free-standing (101) slab of nonpolar orthorhombic (Pbcn) Hf0.5Zr0.5O2 with 7 cation layers, indexed on a 4.9 × 5.7 × 5.2 Å cell, Hf and Zr in alternate planes, bare
functional: HSE06 on r2SCAN+rVV10 geometries
remark: this method missed its lab check; the k-mesh can miss a band edge
E_vac − E_VBM(bulk) averaged over both surfaces: 7.80 eV